tetragonal Rb2TeO4 (rubidium tellurate) (space group I4/mmm) / DFT (LDA) / average volume per atom 15.5 Å³ per atom
tetragonal CoNi3Ga4Ge4 (space group I-42m) / TASK / average DOS within approximately ±0.4 eV of the Fermi level 0.435 states/eV per atom
orthorhombic HfV2Si6 (space group C222) / PBEsol+DMFT / maximum long-time d-shell magnetic moment in the paramagnetic phase 0.132 μB / largest instantaneous d-shell magnetic moment 1.837 μB / ratio of the quasiparticle effective mass to the band mass 1.156
rhombohedral YNi2Zn (space group R-3m) / SevenNet-l3i5 (machine-learned potential) / K_0 101 GPa
graphite (carbon) (space group P6_3/mmc), [11-20], [0001] shear strain component = +1.2% / rVV10 / lowest zone-center optical phonon frequency (negative if imaginary) 44.69 cm^-1
ZrSnTaSe4Te2 (space group Cm) / BEEF-vdW (remark: doubtful: the cell and its end members may not have kept one structure) / formation energy referenced to the C2/m phases of Sn2TaSe4Te2 and Zr2TaSe4Te2 -9.365 meV per atom
cubic BaSrScSbO6 (space group F-43m) / r²SCAN+D3(BJ) (remark: doubtful: the cell and its end members may not have kept one structure) / formation energy referenced to the Fm-3m phases of Ba2ScSbO6 and Sr2ScSbO6 5.366 meV per atom
rhombohedral NaIrS2 (space group R-3m) / MACE-MPA-0+D3(BJ) (machine-learned potential) (remark: without LO-TO splitting) / highest Γ-point phonon frequency 324 cm^-1
cubic TaNbMo2 (space group F-43m) / SevenNet-l3i5 (machine-learned potential) / ΔH_f -0.08 eV/atom
cubic KTaO3 (KTO) (space group Pm-3m), +2.4% strain along [001], no Poisson relaxation / vdW-DF-C09 / energy relative to the unstrained structure 9.607 meV per atom / uniaxial tensile stress (negative in compression) 9.755 GPa
tetragonal Mg2LaZn2 (space group I4/mmm), under biaxial strain of -3% in the (110) plane / HISS+SOC / theoretical band gap E_g 0.00 eV
Fr2NbSeICl4 (space group I4mm) / DFT (PBEsol) / isotropic shear modulus μ (Hill approximation) 5.15 GPa / modulus of elasticity (Hill average) 13.13 GPa / single-crystal elastic constant C11 22.38 GPa / single-crystal elastic constant C12 5.19 GPa / single-crystal elastic constant C13 6.24 GPa / single-crystal elastic constant C33 11.45 GPa
CaAl2S4 (space group P-42m) / DFT (r2SCAN) / ΔH_f -1.54 eV/atom
trigonal Mg6Te5S (space group P31m) / PET-OMat-S (machine-learned potential) / K_0 36 GPa
3R-molybdenum diselenide, +1.5% uniaxial deformation along [11-20] / PBEsol+DMFT / maximum long-time d-shell magnetic moment in the paramagnetic phase 0.000 μB / largest instantaneous d-shell magnetic moment 1.760 μB
tetragonal LiBa2CuO4 (space group P4/mmm) / DFT (PBEsol) / average volume per atom 14.8 Å³ per atom